Computed values

the reaction acac* + H2O* → Hacac* + OH* on Rh(100), Hacac: acetylacetone (enol), acac: acetylacetonate
functional: harmonic transition-state theory on optB88-vdW//rev-vdW-DF2
remark: the same calculation in rev-vdW-DF2 missed its lab check on barriers
log10(k_f/s⁻¹) at 200 °C, per site at unit coverages: 10.2
log10(k_f/s⁻¹) at 300 °C, per site at unit coverages: 10.2
log10(k_f/s⁻¹) at 400 °C, per site at unit coverages: 10.2
log10 of the reverse reaction rate per site in s⁻¹ at unit coverages and 300 °C: 9.5

HCOOH* → HCO* + OH* step on acac-precovered Ru(10-15) (1.8 acac nm⁻²), 1.69 nm² cell, acac: acetylacetonate
functional: harmonic transition-state theory on rev-vdW-DF2
remark: this method missed its lab check on clean surfaces' barriers
log10 of the forward rate constant in s⁻¹ at 200 °C: 9.3
log10 of the forward rate constant in s⁻¹ at 300 °C: 10.0
log10 of the forward rate constant in s⁻¹ at 400 °C: 10.6
log10 of the reverse reaction rate per site in s⁻¹ at unit coverages and 300 °C: 0.6

CH4(ads) → CH3(ads) + H(ads) on Mo(321) with a preadsorbed CH3 density of 7.2 nm⁻², lateral cell area: 1.11 nm²
functional: harmonic transition-state theory on rev-vdW-DF2
remark: this method missed its lab check on clean surfaces' barriers; the search may have missed a lower arrangement of the layer
log10 of the forward rate constant in s⁻¹ at 200 °C: 1.0
log10 of the forward rate constant in s⁻¹ at 300 °C: 2.6
log10 of the forward rate constant in s⁻¹ at 400 °C: 3.7
log10 of the reverse reaction rate per site in s⁻¹ at unit coverages and 300 °C: 0.9
log10(reaction probability per collision from the gas) at 300 °C, site blocking by the layer ignored: -8.7

reaction Ir(MeCp)(chd)* → Ir(cyclo[CH2CHCHCHCHCH])(MeCp)* + H* on Ir(111) precovered with 5.6 CO per nm², 1.61 nm² cell, chd: 1,3-cyclohexadiene
functional: harmonic transition-state theory on r2SCAN+rVV10//rev-vdW-DF2
remark: the same calculation in rev-vdW-DF2 missed its lab check on clean surfaces' barriers; includes a transfer of charge that depends on the cell, and is probably overstated; may be too fast, as any rise to the separated fragments isn't counted
log10 of the forward rate constant in s⁻¹ at 200 °C: 12.7
log10 of the forward rate constant in s⁻¹ at 300 °C: 12.6
log10 of the forward rate constant in s⁻¹ at 400 °C: 12.6